First-principles data

Compound; Space group; System; Theory; Remark; Result
Cd₅Pb₂Te₇; P1, triclinic; neutral vacancy on the tellurium sublattice (site 1 of 7), 28-atom cell, from the pure elements; DFT (r2SCAN); doubtful: it includes the strain energy of another functional's geometry; defect formation energy 2.3 eV
Mo₄SSe₄Te₃; Cm, monoclinic; neutral vacancy on the selenium sublattice (site 2 of 4), 24-atom cell; vdW-DF2; doubtful; "net spin moment of the cell 0.118 μB; largest spin moment on one atom 0.061 μB"
Mo₅V₄; C2/m, monoclinic; -; SevenNet-l3i5 (machine-learned potential); -; "shear modulus (Hill average) 45.71 GPa; Young's modulus (Hill average) 128.9 GPa; Poisson's ratio (Hill average) 0.410; longitudinal speed of sound in a polycrystal 5.914 km/s; transverse speed of sound in a polycrystal 2.308 km/s; elastic Debye temperature 318.0 K"
PtMg₂Sr(112̄0) slab; R3m, rhombohedral; 11.5 Å film; hybrid DFT (HSE06); -; work function 3.2 eV
Fe₃Sc₂Si; P6₃/mmc, hexagonal; arsenic-on-silicon substitution, 1 in 6; hybrid DFT (HSE06); -; "density of states within about 0.4 eV of the Fermi level 0.394 states/eV per atom; spin polarisation near the Fermi level -31.10 %; net spin moment of the cell 38.01 μB; largest spin moment on one atom 3.008 μB"
Mo₂TiZr₃N₆(100) slab; C2/m, monoclinic; 15.5 Å film; DFT-PBEsol; -; density of states within about 0.2 eV of the Fermi level 0.625 states/eV per atom
In₂Pd₄Ti₃(101̄0) slab; P3̄m1, trigonal; 3.8 Å film; DFT (r2SCAN); -; work function 4.0 eV
calcium; -; (0001)-oriented film, about 13 Å thick, with Cd for the outermost Ca; DFT (LDA); -; work function 3.8 eV
α-tin monoxide; P4/nmm, tetragonal; lutetium-on-tin substitution, 1 in 16; DFT (r2SCAN); -; density of states within about 0.4 eV of the Fermi level 0.111 states/eV per atom
PbMgSSe(112̄0) slab; P6̄m2, hexagonal; 9.9 Å film; DFT-PBEsol; -; surface energy 0.5 J/m²
HfTa2WSi2; Fmm2; Al substituting for Si, 1 in 12; PET-OMAD-S (machine-learned potential); -; substitution energy 1.2 eV
Ti4In9Hg; Pm; middle pair; hybrid DFT (HSE06); doubtful: it includes the strain energy of another functional's geometry; interaction energy of the pair (negative for attraction) -0.056 eV
Ba2Bi2O2Se3; C2/m; Sn substituting for Bi, 1 in 6; BEEF-vdW; doubtful: the moment doesn't fit the electron count, so bands are partly filled on this k-mesh; "net spin moment of the cell 0.746 μB; largest spin moment on one atom 0.148 μB"
Zn₂Pd₃Ti; P4/mmm, tetragonal; -; PET-OMat-S (machine-learned potential); -; bulk modulus 141 GPa
La2CoMnO6; P21/c; (010) surface, 5.4 Å film; DFT (r2SCAN); -; electron affinity 4.8 eV
Ti3Ni; Pm-3n; Hf substituting for Ti, 1 in 24; r2SCAN+SOC; doubtful: it includes the strain energy of another functional's geometry; substitution energy 0.3 eV